Calculated properties

SnGaAgSc (Pmmm), 119Sn Mössbauer effect; r2SCAN; isomer shift against CaSnO3 or SnO2 (Sn) 2.02 mm/s; quadrupole splitting (Sn) -1.56 mm/s; field gradient Vzz (Sn) 18.3 ×10²¹ V/m²; field gradient's asymmetry (Sn) 0.42
InMnPd₂ (P4/mmm); r2SCAN; interband ε2 (0.5 eV) 75; interband ε2 (0.75 eV) 40; interband ε2 (1 eV) 18; interband ε2 (1.25 eV) 12; interband ε2 (1.5 eV) 8.7; interband ε2 (2 eV) 10
MgNi2Zn (Fm-3m); r2SCAN; site moments (Ni) 0.22 μB
PdY₃Si₃ (Imm2); r2SCAN; electrons per atom (filled shells, Y 4d) 2.1; band centre from the Fermi level (filled shells, Y 4d) -2.20 eV; electrons per atom (filled shells, Pd 4d) 9.2; band centre from the Fermi level (filled shells, Pd 4d) -3.86 eV; electrons per atom (filled shells, Si 3p) 3.0; band centre from the Fermi level (filled shells, Si 3p) -2.90 eV
Zn₂Pd₉Mo (P4/mmm); r2SCAN; colour CIELAB (L*) 84; colour CIELAB (a*) 1; colour CIELAB (b*) 1; colour CIELAB (C*) 1
PTeS₃ (P2₁/c); r²SCAN+rVV10; band centre from the valence band top (filled shells, S 3p) -3.39 eV
Zn₄Cu₂Pt (I4/mmm); r2SCAN; states at the Fermi level per eV per atom of its element (Pt 5d) 0.22; states at the Fermi level per eV per atom of its element (Cu 3d) 0.058; states at the Fermi level per eV per atom of its element (Zn 3d) 0.004
GaCu₄Ge (Cmcm); r2SCAN; field gradient Vzz (Ga) -7.45 ×10²¹ V/m²; field gradient's asymmetry (Ga) 0.26; quadrupole coupling size (Ga) 30.8 MHz; highest NQR line (Ga) 15.6 MHz; field gradient Vzz (Ge) 5.29 ×10²¹ V/m²; field gradient's asymmetry (Ge) 0.50